Calculated properties

PtRu (R-3m), v_Ru^0 center, 32-atom supercell, Pt-rich conditions by PET-OMat-S (machine-learned potential) -> defect formation energy 1.52 eV